DFT results

We ran r²SCAN+rVV10 on the band of the bend of OH bonded to Si (mixed with the Si-O stretch of OH bonded to Si; 2 modes per cell) at the reacting site before the step O-HfBr3* + NH3 → O-HfBr2(NH2)* + HBr (earlier: HfBr4 binds at O-H and loses Br as HBr) on Q³ α-cristobalite SiO₂(101) surface (4.9 SiOH nm⁻²) (1.6 nm² cell) and found that its share of the named motion in the band is 68 %. We ran r²SCAN+rVV10 on the band of the symmetric stretch of H bonded to Mo and Si (mixed with the antisymmetric stretch of H bonded to Mo and Si; one mode per cell) at the reacting site before the step SiH2* → SiH* + H* (earlier: SiH4 dissociates at its bond to H, then the fragment gives H to the face) on bare (110)-oriented Mo (1.1 nm² cell) and found that its share of the named motion in the band is 67 %. We ran r²SCAN+rVV10 on the band of the skeletal bend at CH bonded to two C and Ru (mixed with the bend of CH bonded to two C and Ru; skeletal bend at Ru bonded to five C and N; the higher in wavenumber of 2 such; 2 modes per cell) at the reacting site after the step N-H* + RuCp2 → N-Ru(C5H5)* + CpH on β-Si₃N₄(0001) with 6.0 NH₂/nm² and 6.0 NH/nm² (1.5 nm² cell) (remark: the product may have lower forms) and found that its share of the named motion in the band is 44 %. When the band of the bend of CH bonded to two C, Ir and Ru (the 3rd highest in wavenumber of 3 such; 2 modes per cell) at the reacting site after the step Ru(EtCp)2 → C14H17Ru* + H* (Ru(EtCp)2 dissociates at a C-H bond of an ethyl's CH3) on bare (111)-oriented Ir (1.0 nm² cell) is calculated with r²SCAN+rVV10 (remark: the product may have lower forms), the share of the named motion in the band is 30 %. We ran r²SCAN+rVV10 on the band of the skeletal bend at C bonded to O and Ru (mixed with the skeletal bend at Ru bonded to six C and O; the 2nd highest in wavenumber of 3 such; 2 modes per cell) at the reacting site after the step Ru(dmbd)(CO)3 → Ru(dmbd)(CO)2* + CO (dmbd = 2,3-dimethylbutadiene) on hydroxylated α-Al₂O₃(0001) surface with 15.3 bridging OH groups per nm² (1.4 nm² cell) (remark: the product may have lower forms; less sure, as it couples to atoms that were held) and found that its share of the named motion in the band is 26 %. We ran r²SCAN+rVV10 on the band of the twist of SiH2 bonded to C and Ge (mixed with the rock of CH3 bonded to Si; one mode per cell) at the reacting site after the step SiH3CH3(g) → SiH2CH3* + H* (at the two atoms of one dimer (bare Ge and bare Ge)) on bare Ge(001)-2×1 (2.6 nm² cell) (remark: the product may have lower forms) and found that its share of the named motion in the band is 73 %. When the band of the rock of CH3 bonded to N (the 2nd highest in wavenumber of 3 such; one mode per cell) at the reacting site before the step NMe2* + H* → HNMe2 (earlier: HNMe2 dissociates at a bond to H) on bare (111)-oriented Rh (1.0 nm² cell) is calculated with r²SCAN+rVV10, the share of the named motion in the band is 79 %.